Calculated properties

When an O atom (bonded to 2 In and 1 Zn; 3.25 Å from the defect) at interstitial H (charge -1; as H on metal; nearest metals In at 1.8 Å, In at 1.9 Å, Zn at 2.6 Å, Ga at 2.8 Å and In at 3.4 Å) in amorphous InGaZnO4 of low density (5.24 g/cm³) is calculated with DFT-r2SCAN (remark: such values missed their lab check; a learned potential made the glass; usually not the lowest form at this charge; includes a lasting rearrangement of the glass), the quadrupole coupling C_Q of ¹⁷O is 4.46 MHz and the field-gradient asymmetry η is 0.49.